Calculated properties

According to r2SCAN on r2SCAN+rVV10 geometries, the reaction Ca-O + NH3 → Ca-NH2 + H-O of one molecule with one Ca-O bond in amorphous CaMgSi2O6 (lowest found in a search over such bonds) (remark: the same calculation in r2SCAN+rVV10 missed its lab check on reaction energies; a learned potential made the glass; the search is unsure in glasses with a metal; the attacked bond doesn't fully break) has a reaction energy (from the free gas and the empty glass, negative if favourable) of 0.70 eV.

According to rev-vdW-DF2//r2SCAN+rVV10, the ligand transfer Cl* + HBr → Br* + HCl, which hands Br to a top Hf atom (originally bonded to 4 O and 3 Cl) on chlorinated monoclinic HfO2(-111), with 9.2 Cl per nm² (1.31 nm² cell) (remark: not checked against measurements; a far lower form of the product probably exists; includes the strain of a crowded layer) has a reaction energy (from the separated reactants to the separated products) of 0.06 eV, a reaction energy (from the separated reactants to the adsorbed products, before desorption) of -0.16 eV and a desorption energy of the gaseous product of 0.22 eV.

At the RPBE//rev-vdW-DF2 level, the reaction SiH2OC(CH3)(CHC(CH3)(O))* → acac* + SiH2* on Ir(100) (acac: acetylacetonate) (remark: not checked against measurements) shows a reaction energy (each species adsorbed separately) of -0.12 eV.

At the RPBE//r2SCAN+rVV10 level, the etch step (*Si)2(*SiI)SiI + I(g) → Si-I-Si, with the radical bridging the two atoms whose bond has parted (I• breaking the Si-Si back bond) on Si(100)-(2×1), with one I on each dimer atom (1.18 nm² cell) (remark: not checked against measurements; includes the strain of a crowded layer; other bonds change too; without the halogen atom's spin-orbit coupling) shows a reaction energy (from the separated reactants to the product) of 1.50 eV.

According to r2SCAN on r2SCAN+rVV10 geometries, the reaction La-O + HCl → La-Cl + H-O of one molecule with one La-O bond in amorphous La2Hf2O7 (lowest found in a search over such bonds) (remark: the same calculation in r2SCAN+rVV10 missed its lab check on reaction energies; a learned potential made the glass; the search is unsure in glasses with a metal; the attacked bond doesn't fully break; the energy may include a settling of the glass) has a reaction energy (from the free gas and the empty glass, negative if favourable) of -1.99 eV.

According to optB88-vdW//rev-vdW-DF2, SiHCl3(ads) → SiHCl2(ads) + Cl(ads) on Si-terminated NiSi2(111) at an Cl precoverage of 8.7 nm⁻² (cell cross-section 1.15 nm^2) (remark: not checked against measurements; the surface itself rearranges; the layer rearranges into a higher form than its reference, and a lower one may exist; an adsorbed state may be short-lived) has a reaction energy (each species adsorbed separately) of 1.88 eV.

According to rev-vdW-DF2, the conversion of adsorbed Pt(acac)2 and adsorbed O to adsorbed Pt(CH3C(O)CHC(CH2)O)(acac) and adsorbed OH on Pt(111) (acac: acetylacetonate) (remark: this method puts whole depositions too far uphill) has a reaction energy (each species adsorbed separately) of -0.33 eV.

According to RPBE//rev-vdW-DF2, the loss of one H atom from adsorbed H2O2 to the Rh(111) surface, leaving OOH* and H*, at a chlorine precoverage of 6.0 atoms per nm² (cell cross-section 1.01 nm^2) (remark: not checked against measurements; an adsorbed state may be short-lived) has a reaction energy (each species adsorbed separately) of 0.51 eV.

At the rev-vdW-DF2 level, Ni(CH2CHCH2)* → Ni(CH2CHCH)* + H* on the Ni/Si-terminated NiSi(010) surface (lattice parameters b < a < c) (remark: this method puts whole depositions too far uphill) shows a reaction energy (each species adsorbed separately) of 0.21 eV.

At the HSE06-D3(BJ)//r2SCAN+rVV10 with a ωB97M-V cluster correction level, the reaction O-SiH(NMe2)2* + OH → O-SiH(NMe2)(NMeCH2)* + H2O (hydrogen abstraction by a radical; following O-H* + SiH(NMe2)3 → O-SiH(NMe2)2* + HNMe2; the grafted Si is bonded to one O of the surface) on (101) face of α-cristobalite (SiO2) bearing 4.9 single silanols (≡Si–OH) per square nanometre (slab area 1.63 nm² per cell) (remark: not checked against measurements) shows a reaction energy (from the separated reactants to the separated products) of -1.10 eV, a reaction energy (from the separated reactants to the adsorbed products, before desorption) of -1.80 eV and a desorption energy of the gaseous product of 0.70 eV.

At the RPBE//rev-vdW-DF2 level, the reaction Hf(N(CH3)2)3(NH2)* → Hf(HN(CH3)2)(N(CH3)2)2(NH)* on Hf/N-terminated HfN(100) (remark: this method puts whole depositions too far uphill) shows a reaction energy (each species adsorbed separately) of 0.35 eV.

According to rev-vdW-DF2//r2SCAN+rVV10, the etch step (*Ge)2(*GeCl)GeCl + F(g) → (*Ge)2GeClF + *GeCl• (F• breaking the Ge-Ge dimer bond) on Ge(100)-(2×1), with one Cl on each dimer atom (1.28 nm² cell) (remark: not checked against measurements) has a reaction energy (from the separated reactants to the product) of -3.21 eV and a reaction energy (from the separated reactants to the product, at the best site found) of -3.47 eV.

According to PBE0-D3(BJ) on r2SCAN+rVV10 geometries, the reaction S-S + NH3 → S-NH2 + H-S of one molecule with one S-S bond in a-GeS2 (representative 2.02 Å S–S bond, attacked S with 1 S + 1 Ge neighbours, leaving S with 1 S + 1 Ge at 105° to the bond) (remark: the same calculation in r2SCAN+rVV10 missed its lab check on reaction energies; a learned potential made the glass) has a reaction energy (from the free gas and the empty glass, negative if favourable) of 0.33 eV.

According to r2SCAN+rVV10//rev-vdW-DF2, scission of surface-bound W(CO)4 into surface-bound W(CO)3 and CO on W(110) (remark: this method puts whole depositions too far uphill; a ligand is bound by another atom than usual) has a reaction energy (each species adsorbed separately) of -0.25 eV.

According to optB88-vdW//rev-vdW-DF2, the reaction Cu(C2H5)* + H* → Cu* + C2H6* on Al/Cu-terminated θ-CuAl2(101) (remark: this method puts whole depositions too far uphill) has a reaction energy (each species adsorbed separately) of -0.50 eV.

According to r2SCAN+rVV10//rev-vdW-DF2, the elementary step Al(C2H5)F* + * → Al(C2H5)* + F* on NiAl(100) with Al termination (remark: this method puts whole depositions too far uphill) has a reaction energy (each species adsorbed separately) of -0.36 eV.